Computed values

Compound & Method & Remark & ΔE_rxn (species adsorbed separately) [eV] \\
\hline
reaction RhCp(CO)2* → Rh(cyclo[CCHCHCHCH])(CO)2* + H* on Rh(211) & rev-vdW-DF2 & this method puts whole depositions too far uphill; a bond is so stretched that an adsorbate may be little more than its pieces & 0.12 \\